Task: estimate the r2SCAN result for Cu$_5$RuO$_4$ (P2/m, no. 10).
Answer: net spin moment 0.01 μB per atom

Q: What does r²SCAN+U give for gamma-Ti3O5 (C2/c) (remark: the magnetic order is undecided)?
A: The maximum local magnetic moment is 0.61 Bohr magnetons, the saturation magnetization is 0.27 T and the E(lowest non-FM order) − E(FM) is 1 meV per magnetic atom.

Task: estimate the r2SCAN result for Mo$_2$SiO$_5$ (P$\bar{1}$, no. 2).
Answer: ΔE$_f$ -2.25 eV atom⁻¹

Q: What does r2SCAN give for the (0001) surface of Ba$_4$ZrIr$_2$O$_{12}$ (R$\bar{3}$m, no. 166)?
A: The VBM depth below vacuum is 4.23 eV.